{"formula": "amorphous SiO2 surface with 1.4 free OH/nm²", "case": "etch step (*O)SiF3 + H2O(g) → *OH + SiF3(OH)(g) (H2O breaking the last Si-O back bond; once the site has reacted with 2 HF), reacting Si initially has nearest neighbors F at 1.56, 1.57 and 1.58 Å and O at 1.59 Å and loses its bond to the one at 1.59 Å, 1.45 nm² cell", "xc": "RPBE//r2SCAN+rVV10", "remark": "r2SCAN+rVV10 missed its lab check on barriers; a higher saddle may lie on the way; one patch of a glass that a learned potential made; one site of one small amorphous model; the surface is metastable, as it has a lower form", "forward barrier from the adsorbed state [eV]": 1.23, "E(TS) − E(separated reactants) [eV]": 1.10, "reverse barrier height measured from the adsorbed product state [eV]": 0.89}